Computed values

## Hf3Cu2 (#139), 4 GPa
HSE06 hybrid DFT results
remark: without LO-TO splitting
top zone-centre optical mode: 189 1/cm

## CaMgBi (#139)
BEEF-vdW results
remark: without LO-TO splitting
top zone-centre optical mode: 220 1/cm

## NaCaLaF6 (#143), biaxially strained by -2% in the (0001) plane
DFT (PBEsol) results
remark: without LO-TO splitting
top zone-centre optical mode: 413 1/cm

## Ba2PbSnSe3S (#6), +1% [001] uniaxial strain
DFT (PBEsol) results
remark: without LO-TO splitting
top zone-centre optical mode: 190 1/cm

## Rb2MgSiSe4 (#121), keeping the Rb2MgSiS4 lattice
r2SCAN meta-GGA results
remark: without LO-TO splitting
top zone-centre optical mode: 434 1/cm

## ordered Mg0.2Zn0.8Te (#119)
r2SCAN meta-GGA results
remark: without LO-TO splitting
top zone-centre optical mode: 297 1/cm

## Cd2HgSTe2 (#119)
Stillinger-Weber (force field) results
remark: without LO-TO splitting
top zone-centre optical mode: 359 1/cm

## PbHfO3 (#160)
DFT (PBEsol) results
remark: without LO-TO splitting
top zone-centre optical mode: 571 1/cm